First-principles data

compound & case & theory & remark & result \\
\hline
amorphous In-Ga oxide (In:Ga = 1:2) & O atom (bonded to 3 Ga; 2.89 Å from the defect) at an O vacancy holding one H (charge -1; as H on metal; the missing O was bonded to 3 Ga; nearest metals Ga at 1.6 Å, In at 2.2 Å, Ga at 2.3 Å, Ga at 2.9 Å and Ga at 3.4 Å) & DFT-r2SCAN & not checked against measurements; a learned potential made the glass; metals trap two of the electrons, and in HSE06 such forms are almost never as stable as charge +1; without the cell's charged background, about 0.2 eV higher per unit of positive charge; with the core hole its sign may differ & initial-state O 1s binding-energy shift (relative to its element's mean in the defect-free film) -0.01 eV; initial-state O 1s binding-energy shift (relative to the same atom without the defect) -0.08 eV \\
amorphous In-Ga-O with In:Ga = 2:1 & O atom (bonded to 3 In and 1 Ga; 3.39 Å from the defect) at an O vacancy holding two H (charge +2; as one H on metal and a hydroxyl; the missing O was bonded to 4 In; nearest metals In at 2.1 Å, In at 2.2 Å, In at 2.5 Å, In at 2.6 Å and Ga at 3.6 Å) & DFT-r2SCAN & not checked against measurements; a learned potential made the glass; without the cell's charged background, about 0.2 eV higher per unit of positive charge; with the core hole its sign may differ & initial-state O 1s binding-energy shift (relative to its element's mean in the defect-free film) -0.19 eV; initial-state O 1s binding-energy shift (relative to the same atom without the defect) 0.02 eV \\
amorphous Ga-Zn-O with Ga:Zn = 1:1 & O atom (bonded to 1 Ga and 2 Zn; 3.78 Å from the defect) at an O vacancy (charge 0; the missing O was bonded to 2 Ga and 1 Zn; nearest metals Zn at 1.5 Å, Ga at 1.6 Å, Ga at 2.5 Å, Zn at 3.0 Å and Ga at 3.3 Å) & DFT-r2SCAN & not checked against measurements; a learned potential made the glass; with the core hole its sign may differ & initial-state O 1s binding-energy shift (relative to its element's mean in the defect-free film) -0.54 eV; initial-state O 1s binding-energy shift (relative to the same atom without the defect) -0.14 eV \\
amorphous Ga-Zn oxide (Ga:Zn = 1:2) & O atom (bonded to 1 Ga and 3 Zn; 3.89 Å from the defect) at an O vacancy (charge 0; the missing O was bonded to 2 Ga and 1 Zn; nearest metals Zn at 1.5 Å, Ga at 1.9 Å, Ga at 2.4 Å, Zn at 3.2 Å and Zn at 3.4 Å) & DFT-r2SCAN & not checked against measurements; a learned potential made the glass; with the core hole its sign may differ & initial-state O 1s binding-energy shift (relative to its element's mean in the defect-free film) -0.61 eV; initial-state O 1s binding-energy shift (relative to the same atom without the defect) 0.08 eV \\
amorphous In-Ga-Zn-O (In:Ga:Zn = 4:1:1) & O atom (bonded to 4 In; 2.59 Å from the defect) at an O vacancy (charge +2; the missing O was bonded to 3 In and 2 Zn; nearest metals In at 2.3 Å, Zn at 2.5 Å, In at 2.5 Å, Zn at 2.5 Å and In at 2.6 Å) & DFT-r2SCAN & not checked against measurements; a learned potential made the glass; includes a lasting rearrangement of the glass; without the cell's charged background, about 0.2 eV higher per unit of positive charge; with the core hole its sign may differ & initial-state O 1s binding-energy shift (relative to its element's mean in the defect-free film) 0.50 eV; initial-state O 1s binding-energy shift (relative to the same atom without the defect) 0.15 eV \\
amorphous In-Ga-Zn oxide (In:Ga:Zn = 3:2:1) & O atom (bonded to 3 In; to 2 In and 1 Ga without the defect; 3.46 Å from the defect) at an O vacancy (charge +2; the missing O was bonded to 1 In and 2 Ga; nearest metals Ga at 1.9 Å, Ga at 2.1 Å, In at 2.1 Å, In at 3.3 Å and Ga at 3.5 Å) & DFT-r2SCAN & not checked against measurements; a learned potential made the glass; includes a lasting rearrangement of the glass; without the cell's charged background, about 0.2 eV higher per unit of positive charge; with the core hole its sign may differ & initial-state O 1s binding-energy shift (relative to its element's mean in the defect-free film) -0.16 eV; initial-state O 1s binding-energy shift (relative to the same atom without the defect) 0.76 eV \\
amorphous Ga-Zn-O with Ga:Zn = 1:5 & O atom (bonded to 4 Zn; 3.28 Å from the defect) at an O vacancy holding one H (charge +1; as H on metal; the missing O was bonded to 1 Ga and 2 Zn; nearest metals Ga at 1.8 Å, Zn at 1.9 Å, Zn at 2.4 Å, Zn at 3.3 Å and Zn at 3.6 Å) & DFT-r2SCAN & not checked against measurements; a learned potential made the glass; without the cell's charged background, about 0.2 eV higher per unit of positive charge; with the core hole its sign may differ & initial-state O 1s binding-energy shift (relative to its element's mean in the defect-free film) -0.02 eV; initial-state O 1s binding-energy shift (relative to the same atom without the defect) 0.22 eV \\
amorphous Ga-Zn-O with Ga:Zn = 5:1 & O atom (bonded to 3 Ga and 1 Zn; 3.03 Å from the defect) at interstitial H (charge -1; as a hydroxyl; nearest metals Ga at 2.4 Å, Ga at 2.6 Å, Zn at 2.7 Å, Ga at 3.0 Å and Ga at 3.2 Å) & DFT-r2SCAN & not checked against measurements; a learned potential made the glass; metals trap two of the electrons; includes a lasting rearrangement of the glass; without the cell's charged background, about 0.2 eV higher per unit of positive charge; with the core hole its sign may differ & initial-state O 1s binding-energy shift (relative to its element's mean in the defect-free film) 0.32 eV; initial-state O 1s binding-energy shift (relative to the same atom without the defect) -0.20 eV \\
amorphous In-Ga-Zn-O (In:Ga:Zn = 1:2:1) & O atom (of a hydroxyl; neighbours Ga at 1.88 Å (which has 5 O), Ga at 1.98 Å (5 O); H at 0.969 Å; 0.97 Å from the defect) at interstitial H (charge -1; as a hydroxyl; nearest metals Ga at 2.3 Å, Ga at 2.3 Å, Zn at 2.8 Å, Zn at 3.0 Å and In at 3.0 Å) & DFT-r2SCAN & not checked against measurements; a learned potential made the glass; metals trap two of the electrons, and in HSE06 such forms are almost never as stable as charge +1; includes a lasting rearrangement of the glass; without the cell's charged background, about 0.2 eV higher per unit of positive charge; with the core hole its sign may differ & initial-state O 1s binding-energy shift (relative to its element's mean in the defect-free film) -0.16 eV; initial-state O 1s binding-energy shift (relative to the same atom without the defect) 0.24 eV \\
amorphous In-Ga-Zn-O (In:Ga:Zn = 3:1:1) & O atom (bonded to 2 In and 2 Zn; 2.85 Å from the defect) at an O vacancy (charge 0; the missing O was bonded to 1 In and 2 Ga; nearest metals In at 1.5 Å, Ga at 1.6 Å, Ga at 2.4 Å, Zn at 2.7 Å and In at 3.4 Å) & DFT-r2SCAN & not checked against measurements; a learned potential made the glass; with the core hole its sign may differ & initial-state O 1s binding-energy shift (relative to its element's mean in the defect-free film) 0.64 eV; initial-state O 1s binding-energy shift (relative to the same atom without the defect) 0.11 eV \\
amorphous In-Ga-Zn-O (In:Ga:Zn = 2:3:1) & O atom (bonded to 2 Ga; 3.45 Å from the defect) at an O vacancy with one H 3.9 Å away (charge -1; as H on metal; the missing O was bonded to 1 In, 2 Ga and 1 Zn; the metals nearest to the vacant site are Zn at 1.5 Å, Ga at 1.8 Å, Ga at 2.1 Å, Zn at 2.6 Å and In at 3.6 Å) & DFT-r2SCAN & not checked against measurements; a learned potential made the glass; metals trap two of the electrons, and in HSE06 such forms are almost never as stable as charge +1; without the cell's charged background, about 0.2 eV higher per unit of positive charge; with the core hole its sign may differ & initial-state O 1s binding-energy shift (relative to its element's mean in the defect-free film) -0.59 eV; initial-state O 1s binding-energy shift (relative to the same atom without the defect) 0.13 eV \\
amorphous In-Zn-O with In:Zn = 1:2 & O atom (bonded to 1 In and 2 Zn; to 1 In and 3 Zn without the defect; 2.81 Å from the defect) at an O vacancy holding one H (charge +1; as H on metal; the missing O was bonded to 1 In and 3 Zn; nearest metals Zn at 1.9 Å, Zn at 2.0 Å, In at 2.3 Å, Zn at 2.6 Å and Zn at 3.4 Å) & DFT-r2SCAN & not checked against measurements; a learned potential made the glass; without the cell's charged background, about 0.2 eV higher per unit of positive charge; with the core hole its sign may differ & initial-state O 1s binding-energy shift (relative to its element's mean in the defect-free film) -0.39 eV; initial-state O 1s binding-energy shift (relative to the same atom without the defect) -0.03 eV \\
amorphous Ga-Zn-O with Ga:Zn = 2:1 & O atom (bonded to 2 Ga and 1 Zn; 3.13 Å from the defect) at an O vacancy (charge 0; the missing O was bonded to 2 Ga and 1 Zn; nearest metals Ga at 1.7 Å, Zn at 1.7 Å, Ga at 2.4 Å, Ga at 3.2 Å and Ga at 3.5 Å) & DFT-r2SCAN & not checked against measurements; a learned potential made the glass; with the core hole its sign may differ & initial-state O 1s binding-energy shift (relative to its element's mean in the defect-free film) -0.10 eV; initial-state O 1s binding-energy shift (relative to the same atom without the defect) -0.23 eV \\
amorphous In-Ga-Zn-O (In:Ga:Zn = 1:1:2) & O atom (bonded to 1 In and 2 Ga; 2.94 Å from the defect) at an O vacancy holding two H (charge +2; as one H on metal and a hydroxyl; the missing O was bonded to 1 Ga and 2 Zn; nearest metals Ga at 1.9 Å, Zn at 2.0 Å, Zn at 2.5 Å, Ga at 3.3 Å and Zn at 3.4 Å) & DFT-r2SCAN & not checked against measurements; a learned potential made the glass; without the cell's charged background, about 0.2 eV higher per unit of positive charge; with the core hole its sign may differ & initial-state O 1s binding-energy shift (relative to its element's mean in the defect-free film) 0.71 eV; initial-state O 1s binding-energy shift (relative to the same atom without the defect) 0.20 eV \\
amorphous In-Ga-Zn-O (In:Ga:Zn = 5:1:6) & O atom (bonded to 2 In and 2 Zn; 2.96 Å from the defect) at an O vacancy holding two H (charge +2; as one H on metal and a hydroxyl; the missing O was bonded to 1 In and 2 Zn; nearest metals Zn at 1.9 Å, Zn at 2.0 Å, In at 2.2 Å, Zn at 2.7 Å and Zn at 3.1 Å) & DFT-r2SCAN & not checked against measurements; a learned potential made the glass; without the cell's charged background, about 0.2 eV higher per unit of positive charge; with the core hole its sign may differ & initial-state O 1s binding-energy shift (relative to its element's mean in the defect-free film) 0.04 eV; initial-state O 1s binding-energy shift (relative to the same atom without the defect) 0.00 eV \\
amorphous InGaZnO$_4$ quenched at 3 K/ps & O atom (bonded to 3 In and 1 Ga; 3.85 Å from the defect) at an O vacancy holding one H (charge -1; as H on metal; the missing O was bonded to 1 In, 1 Ga and 1 Zn; nearest metals Zn at 1.7 Å, In at 2.0 Å, Ga at 2.6 Å, Ga at 3.4 Å and Ga at 3.6 Å) & DFT-r2SCAN & not checked against measurements; a learned potential made the glass; metals trap two of the electrons, and in HSE06 such forms are almost never as stable as charge +1; without the cell's charged background, about 0.2 eV higher per unit of positive charge; with the core hole its sign may differ & initial-state O 1s binding-energy shift (relative to its element's mean in the defect-free film) 0.02 eV; initial-state O 1s binding-energy shift (relative to the same atom without the defect) -0.02 eV \\
amorphous In-Ga-Zn oxide (In:Ga:Zn = 1:4:1) & O vacancy (charge 0) & DFT-r2SCAN & not checked against measurements; a learned potential made the glass; with the core hole its sign may differ; some sites may ionize in a larger cell; some sites include a lasting rearrangement of the glass & initial-state O 1s binding-energy shift (averaged over the O within 4 Å of the defect, relative to the same atoms without it, mean over 32 sites) 0.03 eV; initial-state O 1s binding-energy shift (averaged over the O within 4 Å of the defect, relative to the same atoms without it, lowest of 32 sites) -0.15 eV; initial-state O 1s binding-energy shift (averaged over the O within 4 Å of the defect, relative to the same atoms without it, highest of 32 sites) 0.45 eV; scatter (1σ) of the initial-state O 1s binding-energy shift (among 32 sites, each averaged over the O within 4 Å of the defect, relative to the same atoms without it) 0.11 eV \\
amorphous In-Ga-Zn-O (In:Ga:Zn = 2:1:1) & O atom (bonded to 2 In and 1 Ga; 2.39 Å from the defect) at an O vacancy (charge +2; the missing O was bonded to 2 Ga and 1 Zn; nearest metals Ga at 1.8 Å, Zn at 1.9 Å, Ga at 2.7 Å, Ga at 2.7 Å and Ga at 3.4 Å) & DFT-r2SCAN & not checked against measurements; a learned potential made the glass; without the cell's charged background, about 0.2 eV higher per unit of positive charge; with the core hole its sign may differ & initial-state O 1s binding-energy shift (relative to its element's mean in the defect-free film) 0.13 eV; initial-state O 1s binding-energy shift (relative to the same atom without the defect) 0.45 eV \\
amorphous In-Zn-O with In:Zn = 2:1 & O atom (bonded to 3 In and 1 Zn; 3.28 Å from the defect) at an O vacancy holding one H (charge +1; as H on metal; the missing O was bonded to 3 In and 1 Zn; nearest metals In at 2.3 Å, In at 2.4 Å, In at 2.4 Å, Zn at 2.7 Å and In at 2.9 Å) & DFT-r2SCAN & not checked against measurements; a learned potential made the glass; the structure isn't a minimum in HSE06; includes a lasting rearrangement of the glass; without the cell's charged background, about 0.2 eV higher per unit of positive charge; with the core hole its sign may differ & initial-state O 1s binding-energy shift (relative to its element's mean in the defect-free film) 0.02 eV; initial-state O 1s binding-energy shift (relative to the same atom without the defect) 0.05 eV \\
amorphous In-Ga-Zn-O (In:Ga:Zn = 1:3:6) & O atom (bonded to 1 Ga and 3 Zn; to 1 Ga and 2 Zn without the defect; 2.59 Å from the defect) at an O vacancy (charge 0; the missing O was bonded to 1 Ga and 3 Zn; nearest metals Ga at 1.4 Å, Zn at 1.7 Å, Zn at 1.8 Å, Zn at 2.5 Å and Zn at 3.5 Å) & DFT-r2SCAN & not checked against measurements; a learned potential made the glass; with the core hole its sign may differ & initial-state O 1s binding-energy shift (relative to its element's mean in the defect-free film) 0.02 eV; initial-state O 1s binding-energy shift (relative to the same atom without the defect) 0.36 eV \\
amorphous In-Ga-Zn oxide (In:Ga:Zn = 10:1:1) & O atom (bonded to 3 In and 1 Zn; 3.02 Å from the defect) at an O vacancy holding two H (charge 0; as two H on metals; the missing O was bonded to 2 Ga and 1 Zn; nearest metals Ga at 1.6 Å, Ga at 2.1 Å, Zn at 2.1 Å, Ga at 3.2 Å and In at 3.5 Å) & DFT-r2SCAN & not checked against measurements; a learned potential made the glass; includes a lasting rearrangement of the glass; with the core hole its sign may differ & initial-state O 1s binding-energy shift (relative to its element's mean in the defect-free film) -0.05 eV; initial-state O 1s binding-energy shift (relative to the same atom without the defect) 0.24 eV \\
amorphous In-Ga-Zn oxide (In:Ga:Zn = 3:1:2) & O atom (bonded to 2 In and 1 Zn; to 3 In and 1 Zn without the defect; 2.73 Å from the defect) at an O vacancy with one H 4.4 Å away (charge -1; as H on metal; the missing O was bonded to 3 In; the metals nearest to the vacant site are In at 1.5 Å, In at 2.2 Å, Ga at 2.5 Å, In at 2.7 Å and In at 3.5 Å) & DFT-r2SCAN & not checked against measurements; a learned potential made the glass; it may ionize in a larger cell; metals trap two of the electrons, and in HSE06 such forms are almost never as stable as charge +1; includes a lasting rearrangement of the glass; without the cell's charged background, about 0.2 eV higher per unit of positive charge; with the core hole its sign may differ & initial-state O 1s binding-energy shift (relative to its element's mean in the defect-free film) -0.29 eV; initial-state O 1s binding-energy shift (relative to the same atom without the defect) -0.02 eV \\
amorphous In-Ga-Zn-O (In:Ga:Zn = 2:1:3) & O atom (bonded to 1 In and 2 Ga; 3.34 Å from the defect) at an O vacancy holding one H (charge -1; as H on metal; the missing O was bonded to 3 In; nearest metals In at 2.1 Å, In at 2.6 Å, In at 2.6 Å, Ga at 2.6 Å and Ga at 3.1 Å) & DFT-r2SCAN & not checked against measurements; a learned potential made the glass; the structure isn't a minimum in HSE06; it may ionize in a larger cell; metals trap two of the electrons, and in HSE06 such forms are almost never as stable as charge +1; without the cell's charged background, about 0.2 eV higher per unit of positive charge; with the core hole its sign may differ & initial-state O 1s binding-energy shift (relative to its element's mean in the defect-free film) -0.17 eV; initial-state O 1s binding-energy shift (relative to the same atom without the defect) -0.06 eV \\
amorphous In-Ga-Zn-O (In:Ga:Zn = 1:3:2) & O atom (bonded to 2 Ga and 1 Zn; 2.82 Å from the defect) at interstitial H (charge +1; as a hydroxyl; nearest metals Ga at 2.3 Å, Zn at 2.4 Å, Zn at 2.4 Å, Ga at 2.7 Å and Zn at 2.7 Å) & DFT-r2SCAN & not checked against measurements; a learned potential made the glass; without the cell's charged background, about 0.2 eV higher per unit of positive charge; with the core hole its sign may differ & initial-state O 1s binding-energy shift (relative to its element's mean in the defect-free film) 0.10 eV; initial-state O 1s binding-energy shift (relative to the same atom without the defect) 0.20 eV \\